## polar Pca2₁ phase of Hf0.5Zr0.5O2 with 12.5 cat.% Te, stress-free, one quasi-random Hf14Zr14Te4O64 cell, single domain, axis 1 the long one and 3 along the polarization as counted from fluorite
PBEsol results
remark: not checked against measurements; functionals disagree widely
33 component of the piezoelectric stress tensor e: -0.84 C m⁻²